Relaxed structures from a DFT study of W on Zr's site at the coherent twin boundary through the cations on (111) in ZrN (Fm-3m)

They can include metastable forms and reference structures, such as a clean host or a free molecule. Learned potentials proposed many of the starting structures, and made any amorphous part.

A guest at one site (N126WZr125), relaxed in r2SCAN:
252
Lattice="9.7285 0 0 -4.8643 8.4252 0 0 0 37.2119" pbc="T T T"
Zr 1.621 0.936 1.272
Zr 4.865 0.936 1.278
Zr 8.107 0.936 1.278
Zr 0 3.745 1.278
Zr 3.243 3.745 1.278
Zr 6.486 3.745 1.276
Zr -1.621 6.553 1.278
Zr 1.621 6.553 1.27
Zr 4.864 6.553 1.278
N 0 1.872 2.588
N 3.243 1.872 2.588
N 6.486 1.869 2.588
N -1.619 4.682 2.588
N 1.621 4.682 2.589
N 4.861 4.682 2.588
N -3.243 7.489 2.588
N 0.001 7.488 2.589
N 3.241 7.488 2.589
Zr 0.004 0.002 3.915
Zr 3.239 0.002 3.915
Zr 1.621 2.803 3.915
Zr 4.868 2.81 3.914
Zr 8.104 2.81 3.914
Zr 0.001 5.618 3.923
Zr 3.241 5.618 3.923
Zr 6.486 5.613 3.914
Zr 1.621 8.424 3.923
N 1.621 0.936 5.267
N 4.863 0.935 5.264
N 8.109 0.935 5.264
N 0.002 3.744 5.264
N 3.241 3.744 5.264
N 6.486 3.745 5.268
N -1.621 6.555 5.264
N 1.621 6.553 5.281
N 4.864 6.555 5.264
Zr 0.001 1.872 6.554
Zr 3.242 1.872 6.554
Zr 6.486 1.871 6.567
Zr -1.621 4.681 6.567
Zr 1.621 4.688 6.565
Zr 4.863 4.681 6.567
Zr -3.243 7.49 6.554
Zr 0.007 7.485 6.565
Zr 3.236 7.485 6.565
N 0.05 0.029 7.883
N 3.192 0.029 7.883
N 6.486 0.009 7.853
N -1.608 2.801 7.856
N 1.621 2.75 7.883
N 4.851 2.801 7.856
N -3.243 5.632 7.856
N -0.008 5.612 7.853
N 3.251 5.612 7.853
W 1.621 0.936 9.248
Zr 4.832 0.939 9.248
Zr 8.139 0.939 9.248
Zr 0.014 3.716 9.248
Zr 3.229 3.716 9.248
Zr 6.486 3.745 9.248
Zr -1.64 6.579 9.248
Zr 1.621 6.553 9.248
Zr 4.882 6.579 9.248
N 0.05 0.029 10.613
N 3.193 0.029 10.613
N 6.486 0.009 10.643
N -1.608 2.801 10.64
N 1.621 2.75 10.613
N 4.851 2.801 10.64
N -3.243 5.632 10.64
N -0.008 5.612 10.643
N 3.251 5.612 10.643
Zr 0.001 1.872 11.941
Zr 3.242 1.872 11.941
Zr 6.486 1.871 11.929
Zr -1.621 4.681 11.929
Zr 1.621 4.688 11.931
Zr 4.863 4.681 11.929
Zr -3.243 7.49 11.941
Zr 0.007 7.485 11.931
Zr 3.236 7.485 11.931
N 1.621 0.936 13.229
N 4.863 0.935 13.232
N 8.109 0.935 13.232
N 0.002 3.744 13.232
N 3.241 3.744 13.232
N 6.486 3.745 13.228
N -1.621 6.555 13.232
N 1.621 6.553 13.215
N 4.864 6.555 13.232
Zr 0.004 0.002 14.581
Zr 3.239 0.002 14.581
Zr 1.621 2.804 14.581
Zr 4.868 2.81 14.582
Zr 8.104 2.81 14.582
Zr 0.001 5.618 14.573
Zr 3.241 5.618 14.573
Zr 6.486 5.613 14.582
Zr 1.621 8.424 14.573
N 0 1.872 15.908
N 3.243 1.872 15.908
N 6.486 1.869 15.908
N -1.618 4.682 15.908
N 1.621 4.682 15.907
N 4.861 4.682 15.908
N -3.243 7.489 15.908
N 0.001 7.488 15.907
N 3.241 7.488 15.907
Zr 1.621 0.936 17.224
Zr 4.865 0.936 17.218
Zr 8.107 0.936 17.218
Zr 0 3.745 17.218
Zr 3.243 3.745 17.218
Zr 6.486 3.745 17.219
Zr -1.621 6.553 17.218
Zr 1.621 6.553 17.226
Zr 4.864 6.553 17.218
N -0.001 0 18.547
N 3.243 0 18.547
N 6.486 0.001 18.546
N -1.622 2.809 18.546
N 1.621 2.809 18.547
N 4.865 2.809 18.546
N -3.243 5.616 18.546
N -0.001 5.616 18.546
N 3.244 5.616 18.546
Zr -0.001 1.873 19.876
Zr 3.244 1.873 19.876
Zr 6.486 1.871 19.876
Zr -1.62 4.681 19.876
Zr 1.621 4.681 19.875
Zr 4.863 4.681 19.876
Zr -3.243 7.488 19.876
Zr 0 7.489 19.875
Zr 3.242 7.489 19.875
N 1.621 0.936 21.19
N 4.863 0.936 21.19
N 8.108 0.936 21.19
N 0.001 3.744 21.19
N 3.242 3.744 21.19
N 6.486 3.745 21.189
N -1.622 6.554 21.19
N 1.621 6.553 21.191
N 4.864 6.554 21.19
Zr -0.001 0 22.512
Zr 3.243 0 22.512
Zr 6.486 0.001 22.512
Zr -1.621 2.808 22.511
Zr 1.621 2.809 22.512
Zr 4.864 2.808 22.511
Zr -3.243 5.617 22.511
Zr -0.001 5.616 22.512
Zr 3.244 5.616 22.512
N -0.002 1.873 23.861
N 3.244 1.873 23.861
N 6.486 1.872 23.864
N -1.621 4.681 23.864
N 1.621 4.681 23.862
N 4.864 4.681 23.864
N -3.243 7.487 23.861
N 0 7.489 23.862
N 3.243 7.489 23.862
Zr 1.621 0.936 25.169
Zr 4.863 0.936 25.172
Zr 8.108 0.936 25.172
Zr 0.001 3.744 25.172
Zr 3.242 3.744 25.172
Zr 6.486 3.745 25.17
Zr -1.622 6.554 25.172
Zr 1.621 6.553 25.171
Zr 4.864 6.554 25.172
N 0 0 26.453
N 3.243 0 26.453
N 6.486 0.001 26.452
N -1.621 2.808 26.452
N 1.621 2.808 26.453
N 4.864 2.808 26.452
N -3.243 5.617 26.452
N -0.001 5.616 26.452
N 3.243 5.616 26.452
Zr 0 1.872 27.854
Zr 3.243 1.872 27.854
Zr 6.486 1.872 27.854
Zr -1.622 4.681 27.854
Zr 1.621 4.681 27.854
Zr 4.864 4.681 27.854
Zr -3.243 7.489 27.854
Zr 0 7.489 27.854
Zr 3.242 7.489 27.854
N 0 0 29.255
N 3.243 0 29.255
N 6.486 0.001 29.256
N -1.621 2.808 29.256
N 1.621 2.808 29.255
N 4.864 2.808 29.256
N -3.243 5.617 29.256
N -0.001 5.616 29.256
N 3.243 5.616 29.256
Zr 1.621 0.936 30.539
Zr 4.863 0.936 30.536
Zr 8.108 0.936 30.536
Zr 0.001 3.744 30.536
Zr 3.242 3.744 30.536
Zr 6.486 3.745 30.537
Zr -1.622 6.554 30.536
Zr 1.621 6.553 30.537
Zr 4.864 6.554 30.536
N -0.002 1.873 31.846
N 3.244 1.873 31.846
N 6.486 1.872 31.844
N -1.621 4.681 31.844
N 1.621 4.681 31.846
N 4.864 4.681 31.844
N -3.243 7.487 31.846
N 0 7.489 31.846
N 3.243 7.489 31.846
Zr 0 0 33.196
Zr 3.243 0 33.196
Zr 6.486 0.001 33.196
Zr -1.621 2.808 33.196
Zr 1.621 2.809 33.196
Zr 4.864 2.808 33.196
Zr -3.243 5.617 33.196
Zr -0.001 5.616 33.196
Zr 3.244 5.616 33.196
N 1.621 0.936 34.518
N 4.863 0.936 34.518
N 8.108 0.936 34.518
N 0.001 3.744 34.518
N 3.242 3.744 34.518
N 6.486 3.745 34.519
N -1.622 6.554 34.518
N 1.621 6.553 34.517
N 4.864 6.554 34.518
Zr -0.001 1.873 35.832
Zr 3.244 1.873 35.832
Zr 6.486 1.871 35.832
Zr -1.62 4.681 35.832
Zr 1.621 4.681 35.833
Zr 4.863 4.681 35.832
Zr -3.243 7.488 35.832
Zr 0 7.489 35.833
Zr 3.242 7.489 35.833
N -0.001 0 37.161
N 3.243 0 37.161
N 6.486 0.001 37.162
N -1.622 2.809 37.162
N 1.621 2.809 37.161
N 4.865 2.809 37.162
N -3.243 5.616 37.162
N -0.001 5.616 37.162
N 3.244 5.616 37.162
